Simulation summary

Formula & System & Method & Remark & QTAIM charge of the attacked Si center [e] & Bader charge of the leaving hydrogen [e] & AIM charge on the sulfur atom from the reactant molecule [e] & QTAIM charge of the transferred H atom [e] \\
\hline
a-SiCN:H with 39 at.% H (modeled as Si36N22C28H54) & reaction Si-H + H2S → Si-SH + H2 of one molecule with one Si-H bond, at one 1.49 Å bond picked as typical, with the attacked Si bonded to H at 1.49, N at 1.73, N at 1.78 and C at 1.95 Å, and the leaving H to 1 Si, at the transition state & r2SCAN+rVV10 & the glass is a bond-switching model & 2.87 & -0.16 & -0.50 & 0.00 \\